Ti₂PTe₂ (R3̄m, #166)
functional: r2SCAN+rVV10
small-sphere absorption in water over the 400–700 nm range: 11 μm²/μm³
small-sphere absorption in water over the 700–1350 nm range: 4.3 μm²/μm³

RbLiTiI6 (P312)
functional: r2SCAN+rVV10
asymmetry parameter of the electric field gradient at Ti: 0.00
abs(C_Q) for Ti: 1.26 MHz
highest Ti NQR frequency: 0.269 MHz
V_zz at the I nucleus: 31.1 ×10²¹ V/m²
asymmetry parameter of the electric field gradient at I: 0.01
abs(C_Q) for I: 518 MHz